DFT results

[GGA-PBEsol] CsRbAu6Se4 [Cm]: calculated energy gap = 0.00 eV
[r²SCAN] α-CW2 [P-3m1]: D_calc = 16.82 g/cm³, mean nearest-neighbor separation = 2.120 Å, length of lattice vector a = 3.050 Å, unit-cell edge length c = 4.652 Å, average distance from the W site to its 3 nearest neighbors = 2.120 Å [measured: density 17.34 g/cm³ (Mo2C type, x-ray), a = 2.98, c = 4.71 Å (Cd(OH)2 type, electron diffraction)]
[GGA-PBEsol] RhCo3 [P-6m2]: average DOS within approximately ±0.2 eV of the Fermi level = 1.092 states/eV per atom, mean Fermi velocity ⟨v_F⟩ = 2.960 10⁵ m/s, spin polarization near E_F = -25.15 %, maximum atom-resolved spin moment = 1.786 μ_B
[HSE] Ba2PtCoSb2 [P-6m2] (remark: doubtful): lowest ω_opt(Γ) (< 0 if imaginary) = -301.6 cm^-1